| crystal | space group | system | theory | remark | result |
|---|---|---|---|---|---|
| Sn-substituted Ruddlesden-Popper Sr4Ti3O10 (2 Sn on Ti sites per 2 f.u.) | - | most stable configuration found, zero-stress relaxation, SG P21/c, axes a ≤ b as in the ideal Ruddlesden-Popper cell | DFT (PBEsol) | the same calculation in PBEsol on the r2SCAN+rVV10 structure missed its lab check; the Ruddlesden-Popper cell can't hold tilts that may lower it; functionals give different space groups | optical permittivity along a 5.10; optical permittivity along b 5.10; optical permittivity along c 4.94 |
| the reactant complex of the gas-phase protolysis SiCl(CH3)(OH)2 + H2O → SiCl(OH)3 + CH4 | - | singlet | ωB97M-V//ωB97X-D3(BJ) | not checked against measurements | enthalpy at 298 K relative to the separated reactants -27.5 kJ/mol |
| (101)-oriented alpha-cristobalite SiO2 with 4.9 Q3 Si-OH surface sites per nm² | - | band of the O-H stretch of hydrogen-bonded OH bonded to Hf and Si (one mode per cell) at the reacting site after the step O-H* + HfI4 → O-HfI3* + HI, computational cell 1.6 nm² in area | HSE06-D3(BJ) | not checked against measurements; the product may have lower forms | infrared intensity (per cell, field normal to the surface) 0.0 km/mol |
| a vacancy of O at the 180° domain wall on (010) in polar orthorhombic (Pca21) HfO2 | - | with the tetragonal pattern kept and the polar layers in register, at -2% biaxial strain across the polar axis, charge 0, defect at (0.25, 0.75, 0.25) of the non-polar parent's cell, 3-fold O site, one defect per 52 Å² of wall, wall moving with oxygen staying in its cation tetrahedron | r²SCAN+rVV10 | not checked against measurements | barrier for the wall to step through the defect (easier direction) 0.063 eV; barrier for the wall to step through the defect (harder direction) 0.063 eV; highest overall climb for the wall to pass the defect (easier direction) 0.230 eV; highest overall climb for the wall to pass the defect (harder direction) 0.231 eV; barrier for the same area of wall without the defect 0.163 eV |
| wurtzite AlN | P63mc | Zn on Al's site next to a vacancy of Al, charge -1, spin 3/2, about Cs symmetry, nucleus: N with 2 Al at 1.83 to 1.84 Å and 1 Zn at 1.97 Å, with the most spin | HSE06 hybrid DFT | - | principal ¹⁴N hyperfine value (smallest in size) -1.03 MHz; principal ¹⁴N hyperfine value (middle in size) -1.51 MHz; principal ¹⁴N hyperfine value (largest in size) 34.4 MHz; core-polarization part of the isotropic ¹⁴N hyperfine coupling -12.1 MHz |
| F/NH-terminated a-Si3N4 (4.3 F/nm², 4.3 NH/nm²) | - | etch step (*N)3SiF + HF(g) + HF(g) → (*N)2SiF2 + *NH + HF(g) (HF breaking the Si-N back bond, with a second HF as the proton's relay), attack on the 1.80 Å bond of the Si with pre-reaction bonds to F (1.58 Å) and N (1.73, 1.77, 1.80 Å), in a cell of 1.16 nm² | HSE06-D3(BJ)//r²SCAN+rVV10 | not checked against measurements; its edge-sharing tetrahedra may be unusually reactive; one patch of a glass that a learned potential made; one site of one small amorphous model; the surface is metastable, as it has a lower form | reaction energy (from the separated reactants to the separated products) -1.91 eV; reaction energy (from the separated reactants to the adsorbed products, before desorption) -2.54 eV; desorption energy of the gaseous product 0.63 eV |
| amorphous In-Ga-Zn-O (In:Ga:Zn = 3:2:1) | - | In atom (bonded to 5 O; to 6 O without the defect; 2.26 Å from the defect) at an O vacancy (charge +2; the missing O was bonded to 2 In, 1 Ga and 1 Zn; nearest metals In at 2.3 Å, In at 2.3 Å, Ga at 2.3 Å, Zn at 2.4 Å and Ga at 3.6 Å) | r2SCAN meta-GGA | such values missed their lab check, which had only other elements; a learned potential made the glass; includes a lasting rearrangement of the glass | quadrupole coupling C_Q of ¹¹⁵In -290 MHz; field-gradient asymmetry η 0.33 |
| Ga-Zn-O in the amorphous phase (Ga:Zn at. ratio 2:1) | - | O atom (bonded to 2 Ga and 1 Zn; 3.62 Å from the defect) at interstitial H (charge +1; as a hydroxyl; nearest metals Ga at 2.4 Å, Zn at 2.5 Å, Ga at 2.6 Å, Ga at 3.0 Å and Ga at 3.1 Å) | HSE06 on r²SCAN geometries | such values missed their lab check; a learned potential made the glass | quadrupole coupling C_Q of ¹⁷O 4.30 MHz |
| alpha-Al2O3 | R-3c, No. 167 | zinc–fluorine complex (Zn_Al–F_O), charge +1, spin 1/2, about C1 symmetry, nucleus: Al with 6 O at 1.85 to 1.95 Å, 1.95 Å from the atom with the most spin | r²SCAN on HSE06 geometries | the isotropic part lacks core polarization | isotropic ²⁷Al hyperfine coupling a -13.3 MHz; axial ²⁷Al hyperfine coupling b (A∥ = a + 2b) 0.64 MHz |
| an O vacancy near the interface of SiO2 on relaxed Si0.25Ge0.75(001) | - | 0.0 Å into the amorphous SiO2 from interface 1, at a site bonded to 2 Si | r2SCAN meta-GGA | one site in one model; the same calculation in HSE06 missed its lab check | effective correlation energy U (charge -1) -2.17 eV |
| AlH(CH3)2 adsorbed on Al/Ni-terminated NiAl(110) precovered with 2.4 (Cp) per nm² | - | 1.64 nm² cell | RPBE//rev-vdW-DF2 | the same calculation in rev-vdW-DF2 missed its lab check on clean surfaces; the layer rearranges into a higher form than its reference, and a lower one may exist; the search may have missed a lower arrangement of the layer | adsorption energy (negative if bound) -0.57 eV |
| reaction HCOOH* → HCO* + OH* on Ru(0001) precovered with 2.9 tmm per nm² | - | 1.02 nm² cell, tmm: trimethylenemethane | harmonic transition-state theory on RPBE//rev-vdW-DF2 | the reactant is unbound in this method, so this means little | log10 of the forward rate constant in s⁻¹ (200 °C) 11.0; log10 of the forward rate constant in s⁻¹ (300 °C) 11.4; log10 of the forward rate constant in s⁻¹ (400 °C) 11.6 |
| amorphous In-Ga-Zn-O (In:Ga:Zn = 3:1:1) | - | In atom (neighbours O at 2.07, 2.08, 2.09 and 2.33 Å; nearest metal Ga at 2.94 Å; 2.96 Å from the defect) at an O vacancy holding one H (charge 0; as H on metal; the missing O was bonded to 1 In and 3 Zn; nearest metals Zn at 2.0 Å, Zn at 2.0 Å, In at 2.2 Å, Zn at 2.8 Å and In at 3.0 Å) | LAK on r²SCAN geometries | a learned potential made the glass; it may ionize in a larger cell; this form is never the stable one in HSE06 | net s spin on the atom (in its PAW sphere) 0.072 electrons; net p spin on the atom (in its PAW sphere) 0.040 electrons; net d spin on the atom (in its PAW sphere) 0.004 electrons |
| SiO2 on Si0.75Ge0.25(110) coherently strained to Si | - | Si dangling bond (backed by three Si, a centre of the Pb family) near the interface, 0.7 Å into the Si0.75Ge0.25 from interface 2, total charge 0, reaction: Si• + H2O → Si-OH + H | r2SCAN meta-GGA | one path at one site in one model; the bonds that change differ from those named; the released atom ends up bonded, not free; not checked against measurements | energy of the transition state relative to the neutral dangling bond alone and H2O in the gas 1.03 eV |
| OH–Si(111) with one OH on every atop site | - | band of the bend of OH bonded to Si (4 modes per cell) at the reacting site after the step O-H* + MoO2Cl2 → O-MoO2Cl* + HCl, computational cell 1.2 nm² in area | DFT (PBEsol) | an idealized termination; the product may have lower forms | harmonic wavenumber (intensity-weighted mean) 936 cm-1 |
| the gas-phase protolysis ScBr3 + PH3 → Sc(PH2)Br2 + HBr | - | - | collision-limit rate theory on ωB97M-V//ωB97X-D3(BJ) | this method missed its lab check on rates; no saddle was found, and the real rate may be far lower | log10 of an upper bound on the reaction probability per collision (100 °C, high-pressure limit) -20.8; log10 of an upper bound on the reaction probability per collision (200 °C, high-pressure limit) -16.1; log10 of an upper bound on the reaction probability per collision (300 °C, high-pressure limit) -13.1; log10 of an upper bound on the reaction probability per collision (400 °C, high-pressure limit) -10.9 |